Within HSE06 hybrid DFT, a F substitutional on O (F(O)) in La5Si3O in Fmmm (1-in-4 replacement) is found to have a ΔE_sub of 0.3 eV.
Within r2SCAN meta-GGA, a Sr substitutional on Ba (Sr(Ba)) in BaLaTe2 in R3m (1-in-7 replacement) (remark: doubtful: it includes the strain energy of another functional's geometry) is found to have a ΔE_sub of 0.3 eV.
A Sc substitutional on U (Sc(U)) in C15 uranium dialuminide (1-in-8 replacement) was studied in DFT-LDA (remark: doubtful: it includes the strain energy of another functional's geometry), where its ΔE_sub equals -1.1 eV.
P substituting for O (site 1 of 2) in Na5PuO6 in C2/m (1 in 18) was studied in DFT (PBEsol), where its ΔE_sub equals 5.9 eV.
Within r2SCAN meta-GGA, a vanadium substitutional on Al in B20 PtAl (1-in-32 replacement) is found to have a ΔE_sub of 1.7 eV.
Within HSE06 hybrid DFT, a S substitutional on O (S(O)) (next to 1 Zn) in Sr2ZnO3 in Immm (1-in-15 replacement) is found to have a ΔE_sub of 2.0 eV.
A Te substitutional on Br (Te(Br)) in NaIBr2 in P6_3/mmc (1-in-16 replacement) was studied in SevenNet-0 (machine-learned potential), where its ΔE_sub equals 1.0 eV.
A P substitutional on Ge (P(Ge)) in Si2GeSn in P-3m1 (1-in-8 replacement) was studied in HSE06 hybrid DFT (remark: doubtful: it includes the strain energy of another functional's geometry), where its ΔE_sub equals 0.7 eV.
An As substitutional on S (As(S)) (site 3 of 3) in Gd2S3 (gadolinium sesquisulfide) in Pnma (1-in-24 replacement) was studied in r2SCAN meta-GGA (remark: doubtful: it includes the strain energy of another functional's geometry), where its ΔE_sub equals 2.9 eV.
Within HSE06 hybrid DFT, Mo substituting for Hf (next to 6 C) in HfZrCN in P3m1 (1 in 8) is found to have a ΔE_sub of 1.7 eV.
A Cd substitutional on Al (Cd(Al)) in Sc4InAlN6 in P2/m (1-in-4 replacement) was studied in r2SCAN+rVV10+SOC (remark: doubtful: it includes the strain energy of another functional's geometry), where its ΔE_sub equals 4.3 eV.
Fe substituting for Co (next to 11 Co and 1 Si) in Co8Si in I4/mmm (1 in 24) was studied in r2SCAN meta-GGA, where its ΔE_sub equals 0.0 eV.
Within HSE06 hybrid DFT, a Fe substitutional on Co (Fe(Co)) (site 2 of 3) in La2Co5B4 in Fmmm (1-in-15 replacement) is found to have a ΔE_sub of 0.5 eV.
A Zr substitutional on Bi (Zr(Bi)) in Y2BiO2 in I4/mmm (1-in-5 replacement) was studied in HSE06 hybrid DFT, where its ΔE_sub equals 2.4 eV.
Within N12, Te substituting for Sb in Sr2ZnSb2 in Ibam (1 in 12) (remark: doubtful: it includes the strain energy of another functional's geometry) is found to have a ΔE_sub of -0.6 eV.
Within r2SCAN+D3(BJ)-ATM, a Zn substitutional on In (Zn(In)) (site 4 of 6) in In3GaSe2S2 in P3m1 (1-in-18 replacement) is found to have a ΔE_sub of 0.8 eV.
An Y substitutional on Ti (Y(Ti)) in MoSi2-type Ti2Pd in I4/mmm (1-in-18 replacement) was studied in HSE06 hybrid DFT, where its ΔE_sub equals 1.1 eV.
Within r2SCAN meta-GGA, a Se substitutional on S (Se(S)) (next to 1 Hf, 1 Sn and 1 Zr) in HfZrSn2S8 in C2/m (1-in-16 replacement) is found to have a ΔE_sub of 0.3 eV.
Within HSE06 hybrid DFT, an Ag substitutional on Al (Ag(Al)) in D03 Cu3Al (1-in-8 replacement) (remark: doubtful) is found to have a ΔE_sub of 1.1 eV.
Ca substituting for Ba (site 2 of 2) in Ba3ScZr2O9 in P-3m1 (1 in 6) was studied in r2SCAN+SOC, where its ΔE_sub equals 0.8 eV.
Ti substituting for Zr in MnFeZrSi2 in I-4m2 (1 in 5) was studied in r2SCAN meta-GGA, where its ΔE_sub equals 1.0 eV.
A Ni substitutional on Ti (Ni(Ti)) in D019 trititanium aluminide (1-in-18 replacement) was studied in MS-PBEl (remark: doubtful: it includes the strain energy of another functional's geometry), where its ΔE_sub equals 0.4 eV.
Within HSE06 hybrid DFT, an As substitutional on C (As(C)) in BaNCOI in Pnma (1-in-8 replacement) is found to have a ΔE_sub of 3.2 eV.
Within DFT (PBEsol), a Bi substitutional on Sb (Bi(Sb)) in MgAgSb (magnesium silver antimonide) in I-4c2 (1-in-8 replacement) is found to have a ΔE_sub of 0.3 eV.
Within mBEEF, Al substituting for Cd (next to 2 S, 1 Se and 1 Te) in Cd6S4SeTe in P1 (1 in 12) (remark: doubtful: it includes the strain energy of another functional's geometry) is found to have a ΔE_sub of 0.4 eV.
A Ge substitutional on In (Ge(In)) (6-fold site) in brownmillerite barium indate (1-in-8 replacement) was studied in r2SCAN meta-GGA, where its ΔE_sub equals 1.0 eV.
An Au substitutional on Pd (Au(Pd)) (next to 7 Al, 1 Hf and 6 Pd) in HfPd3Al2 in P-3m1 (1-in-18 replacement) was studied in r2SCAN+SOC (remark: doubtful: it includes the strain energy of another functional's geometry), where its ΔE_sub equals 0.9 eV.
A Zn substitutional on Al (Zn(Al)) (site 1 of 2) in Sc4Al3N7 in C2/m (1-in-9 replacement) was studied in HSE06 hybrid DFT, where its ΔE_sub equals 4.4 eV.
A Zn substitutional on Ga (Zn(Ga)) (4-fold site) in La2Pd4Ga3Si in C222 (1-in-9 replacement) was studied in HSE06 hybrid DFT, where its ΔE_sub equals 0.4 eV.
Within r2SCAN meta-GGA, an Au substitutional on Zn (Au(Zn)) (site 3 of 5) in CdZn5Se3Te3 in Cm (1-in-15 replacement) is found to have a ΔE_sub of 2.2 eV.
An Ag substitutional on In (Ag(In)) in rock salt indium monotelluride (1-in-16 replacement) was studied in DFT-LDA (remark: doubtful: it includes the strain energy of another functional's geometry), where its ΔE_sub equals 0.6 eV.
A Rh substitutional on Si (Rh(Si)) in chalcopyrite magnesium silicon phosphide (1-in-10 replacement) was studied in r2SCAN meta-GGA, where its ΔE_sub equals 1.6 eV.